DFT results

bare TiN(100) slab, reaction [CHO2]* + Mo(CO)6 → [CHO2]Mo(CO)5* + CO at a full inhibitor layer of HCOOH (bound by HCOOH → CHO2* + ½ H2; 5.6 per nm²), less one molecule per cell,, 10 Pa gas pressure, 1.78 nm² cell | transition-state theory on optB88-vdW//r2SCAN+rVV10 (remark: not checked against measurements; from a constrained structure, not a true saddle; its electronic state is in doubt; with estimated vibrations) | lg(r_net / s⁻¹) per site, competing pathways excluded, T = 150 °C -9.5 | lg(r_net / s⁻¹) per site, competing pathways excluded, T = 250 °C -8.1 | lg(r_net / s⁻¹) per site, competing pathways excluded, T = 350 °C -7.1
clean (110) surface of tungsten, reaction Mo(PhEt)2 → C16H19Mo* + H* (by C-H scission; Mo(PhEt)2 = bis(ethylbenzene)molybdenum) at a full inhibitor layer of butanethiol (bound by BuSH → C4H9S* + ½ H2; 6.1 per nm²), 10 Pa gas pressure, 1.48 nm² cell | transition-state theory on r2SCAN+rVV10 (remark: not checked against measurements; a structure isn't fully relaxed; from a constrained structure, not a true saddle; the inhibitors move aside, over an unknown barrier; with estimated vibrations) | Arrhenius parameter Ea for the rate constant from the adsorbed state at 250 °C 5.81 eV | lg(A/s⁻¹) for the forward reaction of the adsorbed reactant, T = 250 °C 11.6 | decadic logarithm of the rate coefficient in s⁻¹ for reaction out of the adsorbed state at 250 °C -44.3 | log10 γ (γ = reaction probability per collision) at 250 °C -58.4
a-HfO2 with 6.7 F/nm², reaction Ru(tmm)(CO)3 → Ru(tmm)(CO)2* + CO (Ru(tmm)(CO)3 = tricarbonyl(trimethylenemethane)ruthenium) at a full inhibitor layer of butanethiol (bound by BuSH + F* → C4H9S* + HF; 4.2 per nm²), 1.19 nm² supercell | optB88-vdW//r2SCAN+rVV10 (remark: not checked against measurements; a surface atom is drawn up, over an unknown barrier; one patch of a glass that a learned potential made; the slab has a lower form) | reaction energy to the adsorbed products, relative to the separated reactants 2.14 eV | reaction energy including product desorption, relative to the separated reactants 2.16 eV
bare Ru(0001), reaction [C9H15N2]* + HfCl4 → Cl* + [C9H15N2]HfCl3* at a full inhibitor layer of 1,3-diisopropylimidazol-2-ylidene (bound by IiPr → C9H15N2* + ½ H2; 1.9 per nm²), 1.57 nm² cell, gas at 10 Pa | transition-state theory on optB88-vdW//r2SCAN+rVV10 (remark: not checked against measurements; with estimated vibrations) | decadic logarithm of the rate coefficient in s⁻¹ for reaction out of the adsorbed state at 250 °C -9.5
clean (100) surface of copper, MoCl5 adsorbed on a full inhibitor layer of butanethiol (bound by BuSH → C4H9S* + ½ H2; 5.9 per nm²), 10 Pa gas pressure, 1.01 nm² cell | transition-state theory on rev-vdW-DF2//r2SCAN+rVV10 (remark: not checked against measurements; each molecule is taken to wait as the bound ion; the adsorbed precursor is ionized, so this holds only at about one per cell; with estimated vibrations) | base-10 logarithm of the equilibrium fractional coverage of the intact adsorbate at 400 °C, without reactions -5.4
a-SiO2 with a surface OH coverage of 4.1 per nm², reaction O-H* + Ta(NtBu)(NMe2)3 → O-Ta(NtBu)(NMe2)2* + HNMe2 (Ta(NtBu)(NMe2)3 = (tert-butylimido)tris(dimethylamido)tantalum) at a full inhibitor layer of (dimethylamino)trimethylsilane (bound by SiMe3(NMe2) + H* → SiC3H9* + C2H7N; 2.8 per nm²), less one molecule per cell,, 10 Pa gas pressure, 1.45 nm² cell | transition-state theory on HSE06-D3(BJ)//r2SCAN+rVV10 (remark: not checked against measurements; includes a rearrangement of the surface; one patch of a glass that a learned potential made; the slab has a lower form; with estimated vibrations) | lg(r_net / s⁻¹) per site, competing pathways excluded, T = 150 °C 4.1 | lg(r_net / s⁻¹) per site, competing pathways excluded, T = 250 °C 3.2 | lg(r_net / s⁻¹) per site, competing pathways excluded, T = 350 °C 2.2